Computed values

## dissociation of adsorbed CH3C(CH2)NC(CH3)NCH(CH2)CH2 into CH2CH(CH2)NC(CH3)NC(CH2)CH2* and H* on Al-terminated NiAl(100)
r2SCAN+rVV10//rev-vdW-DF2 results
remark: the same calculation in rev-vdW-DF2 missed its lab check
activation energy (E_a) relative to the adsorbed reactant state: 0.73 eV